Simulation summary

Compound  Space group  System  Method  Remark  Surface energy per unit area [J m-2]
thortveitite-type calcium pyroarsenate (110)  C2/m  film thickness 5.5 Å  PBEsol+D3(BJ)  doubtful: it includes the strain energy of another functional's geometry  0.96
AgMgSn (110)  F-43m  film thickness 13.7 Å  MS-B86bl  doubtful: it includes the strain energy of another functional's geometry  0.81
ordered MgSe0.5Te0.5 (110)  I-42d  film thickness 8.8 Å  HSE06  -  0.40
Ir3V (10-10)  P63/mmc  film thickness 9.4 Å  PBEsol  -  3.25